First-principles data

We ran ωB97X-D3(BJ) on the gas-phase addition pathway from WO2Cl2 + SiH4 to WO(SiH3)(OH)Cl2 and found that its q(W) (Hirshfeld, reactant 1) is 0.78 e, its r(H-Si) for the reacting bond of reactant 2 is 1.48 Å and its Mayer's bond order for the reacting hydrogen-silicon bond in the second-listed reactant is 0.96. When a Nb atom occupying an In lattice site in ordered In0.125Al0.875N (Cm) (chemically ordered alloy) is calculated with DD-RSH-CAM, the full width at half maximum of the emission band at room temperature for hole capture at charge +1 is 0.62 eV. When an isolated 1.67 nm thick (001) slab of NiSi (Pnma) (24 atomic layers, Si termination top and bottom, bulk-truncated d_12(Si–Ni) = 0.59 Å) is calculated with PBEsol on rescaled r2SCAN geometries (remark: a slightly lower magnetic state may exist), the N(E_F) is 0.356 states/(eV atom). When Mn at an interstitial site in CoSi2 (Fm-3m) is calculated with RPBE (remark: not checked against measurements), the E_f − E_f,min for Mn sites, Co-rich limit bounded by zero native defect formation energy is 0.00 eV, the E_f − E_f,min for Mn sites, Si-rich limit bounded by zero native defect formation energy is 0.00 eV and the E_f − E_f,min for Mn sites at mid-range chemical potentials is 0.00 eV. We ran r²SCAN on Al-site Ni at the [1-10] symmetric tilt Σ3 (112) grain boundary in CsCl-type RuAl (segregation site: most open Al, boundary area per solute atom = 0.87 nm²) (remark: not checked against measurements; the host has moments that may be an artifact; the solute has traded sites with a host atom; the solute relaxes over 1 Å off that site) and found that its segregation energy E_seg (zero: solute substituting in bulk RuAl, negative: bound) is -0.99 eV. When oxygen-vacancy–chlorine complex near the interface of an amorphous Al2O3 film on amorphous InGaZnO4 (in the amorphous Al2O3, 1.2 Å away from interface 1) is calculated with r²SCAN (remark: one site in one model; includes a wider rearrangement of the stack; a lower structure may be missing; not checked against measurements), the energy of reaction for passivation, atoms referenced to Cl2 molecules, Fermi energy at midgap of a-InGaZnO4 (negative = exothermic) is -0.29 eV and the ΔE_pass for HCl → passivated defect + 1/2 H2, E_F at midgap of a-InGaZnO4 (negative = exothermic) is 0.67 eV. When H2 adsorbed on a full inhibitor layer of HCOOH (bound by HCOOH + OH* → CHO2* + H2O; 4.5 per nm²) on a-Al2O3 with a surface OH coverage of 7.2 per nm² (1.11 nm² supercell, gas pressure 10 Pa) is calculated with transition-state theory on optB88-vdW//r2SCAN+rVV10 (remark: r2SCAN+rVV10 missed its lab check on layers' densities and losses; one patch of a glass that a learned potential made; the slab has a lower form), the log10 of the equilibrium fractional coverage by the intact molecule at 250 °C, ignoring reactions is -7.4. When the reactant complex of the gas-phase reaction MoOCl4 + Si(OH)(OSiH3)3 → MoO(OSi(OSiH3)3)Cl3 + HCl (singlet; second reactant: a molecular model of a lone silanol; surface modeled: silica) is calculated with r2SCAN-D4//ωB97X-D3(BJ) (remark: not checked against measurements), the enthalpy relative to the separated reactants at 298 K is -62.7 kJ mol⁻¹. When an adatom of Al on free-standing monolayer 1T-HfS2 is calculated with HSE (remark: depends on the cell's size; not checked against measurements), the binding energy of the free neutral atom to the sheet (positive if bound) is 2.05 eV. We ran r²SCAN on Zn/O co-substituted wurtzite Al0.67Sc0.33N (4.17% of cation sites Zn, 4.17% of anion sites O) (fully relaxed Al30Sc16Zn2N46O2 supercell, one special quasi-random structure) (remark: the same calculation in r2SCAN+rVV10 missed its lab check) and found that its electromechanical coupling factor kt² is 23.8 %. When the reaction Ir(EtCp)(cod)* → Ir(EtCp)* + cod* on Si-terminated IrSi(011) (axes b < a < c) (cod: 1,5-cyclooctadiene) is calculated with harmonic transition-state theory on RPBE//rev-vdW-DF2 (remark: the path may rise further; the barrier may be far too high, as the path may not begin at the reactant's lowest pose; only an estimate, as no saddle converged; the reactant is unbound in this method, so this means little), the log10 k_fwd (s⁻¹) at 200 °C is 7.5, the log10 k_fwd (s⁻¹) at 300 °C is 8.3 and the log10 k_fwd (s⁻¹) at 400 °C is 8.8. When the gas-phase reaction e + IrClBr3 → IrClBr2 + Br⁺ + 2e is calculated with B2GP-PLYP-D3(BJ)//ωB97X-D3(BJ) (remark: not checked against measurements; a ground state's spin is unsure), the thermochemical reaction threshold ΔE(0 K) is 13.63 eV. We ran r2SCAN+rVV10 on the band of the antisymmetric Mo-O stretch of O bonded to Mo (one mode per cell) at the reacting site after the step Ge-H* + MoO2Cl2 → Ge-MoO2Cl* + HCl on Ge(100)-(2×1), with one H on each dimer atom (1.3 nm² cell) (remark: not checked against measurements; this method's intensities are noisy on Si and Ge, and weak ones by twofold or more; the product may have lower forms) and found that its I_IR per cell (E ⊥ surface) is 11 km/mol. We ran PBE0-D3(BJ)//ωB97X-D3(BJ) on the gas-phase reaction Si(CH3)3(NHSi(CH3)3) + Si(OH)2(OSiH3)2 → Si(CH3)3(OSi(OH)(OSiH3)2) + Si(CH3)3(NH2) (second reactant: a molecular model of a geminal silanol; surface modeled: silica) (remark: not checked against measurements) and found that its Δ‡H at 298 K (singlet PES, referenced to separated reactants) is 49.5 kJ mol⁻¹. We ran PBEsol + Boltzmann transport with a constant relaxation time on Cu2HfIn (Fm-3m) (r²SCAN geometry) (remark: the same calculation in r2SCAN missed its lab check on Hall coefficients for a constant mean free path) and found that its low-field ordinary Hall constant at 295 K (positive if hole-like) is -2.44 ×10⁻¹⁰ m³/C. We ran ωB97X-D3(BJ) on the reactant complex of the gas-phase ligand exchange Rh(CH2CHCHCH2)Cp + AlH3 → RhH(CH2CHCHCH2) + AlH2Cp (singlet) and found that its r_Rh–C (bond cleaved in the reaction) is 2.17 Å, its Mayer bond order of the reaction's scissile Rh–C bond is 2.01, its r_Al–H (bond cleaved in the reaction) is 1.89 Å, its Mayer bond order of the reaction's scissile Al–H bond is 0.29, its rhodium–hydrogen distance for the bond that the reaction forms is 1.59 Å and its rhodium-hydrogen bond order from Mayer analysis for the bond that the reaction forms is 0.64.